formula, space group, case, method, remark, result
CoCu3Al2, Cmmm, -, r²SCAN+rVV10, -, N(E) within ~0.2 eV of EF 0.587 states/eV per atom
BeCd2S3, P-3m1, -, DFT-r2SCAN, -, wavenumber of the lowest-lying optical phonon at the Brillouin zone centre (negative if imaginary) -243.6 1/cm; average ε∞ 8.085; orientationally averaged refractive index in the long-wavelength limit 2.843
Sc₃GaO, Pm3̄m, -, SevenNet-l3i5 (machine-learned potential), -, wavenumber of the lowest-lying optical phonon at the Brillouin zone centre (negative if imaginary) 137.8 1/cm
PtNi₅, P6̄m2, under biaxial strain of +0.75% in the (0001) plane, DFT-r2SCAN, "doubtful: the run may have ended in a false, metastable or unconverged electronic or spin state", wavenumber of the lowest-lying optical phonon at the Brillouin zone centre (negative if imaginary) -322.6 1/cm
KAgPtF₆, P312, -, PET-MAD-S 1.6+D3(BJ) (machine-learned potential), -, K0 23 GPa
beta-molybdenum monoboride, Cmcm, under biaxial strain of +3.6% in the (100) plane, DFT-PBEsol, -, N(E) within ~0.2 eV of EF 0.484 states/eV per atom; average Fermi velocity 5.603 10⁵ m/s; strain energy 48.05 meV/atom; half-trace of the in-plane stress tensor (compression negative) 20.00 GPa
Ag2InGaO4, P-3m1, -, DFT-HSE06, -, volume per atom 13.4 Å³ per atom
Ti2RuZn, P4/mmm, -2% uniaxial strain along [001], DFT-r2SCAN, -, mean strain normal to the load axis 0.621 %